Computed values

- low-density a-InGaZnO<sub>4</sub> (ρ = 5.53 g/cm³), O atom (bonded to 3 In and 1 Zn; 2.75 Å from the defect) at an O vacancy holding one H (charge -1; as H on metal; the missing O was bonded to 2 In and 1 Zn; nearest metals In at 2.0 Å, In at 2.1 Å, Zn at 2.7 Å, Zn at 3.5 Å and In at 3.6 Å): r2SCAN (remark: not checked against measurements; a learned potential made the glass; it may ionize in a larger cell; metals trap two of the electrons, and in HSE06 such forms are almost never as stable as charge +1; without the cell's charged background, about 0.2 eV higher per unit of positive charge; with the core hole its sign may differ) initial-state contribution to the O 1s binding energy shift from the average over O atoms in the defect-free film -0.17 eV, initial-state contribution to the O 1s binding energy shift, referenced to the same atom with no defect present 0.03 eV